Calculated properties

scandium tantalum nitride Sc5Ta2N8 in Cmcm, no. 63 | DFT (r2SCAN) | bulk elastic modulus 235 GPa
MnFe3Al4 in P4/mmm | DFT (r2SCAN) | bulk elastic modulus 130 GPa
Ni6IrZn3Ga2 in P1 | DFT (r2SCAN) | bulk elastic modulus 191 GPa
hafnium zirconium oxide Hf7ZrO16 in P1, no. 1 | DFT (r2SCAN) | bulk elastic modulus 220 GPa
La-Co-Ni compound La2CoNi in Amm2, no. 38 | DFT (r2SCAN) | bulk elastic modulus 41 GPa
NiAlO(AsO4) in Pnma, no. 62 | r2SCAN+U | bulk elastic modulus 159 GPa
NbOCl2 in C2, no. 5 | r2SCAN+D4 | bulk elastic modulus 30 GPa
copper tantalum oxide Cu3Ta4O12 in Im-3, no. 204 | DFT (r2SCAN) | bulk elastic modulus 225 GPa
Rb4LiSc2CuP4 in P-42m | r2SCAN+rVV10 | bulk elastic modulus 32 GPa
silver magnesium tin chloride Ag2MgSn2Cl8 in Pnn2, no. 34 | r2SCAN+rVV10 | bulk elastic modulus 18 GPa
NiPdBe in P4/nmm | r2SCAN+rVV10 | bulk elastic modulus 199 GPa
cerium iron cobalt silicide Ce4FeCo3Si4 in P-42m, no. 111 | DFT (r2SCAN) | bulk elastic modulus 68 GPa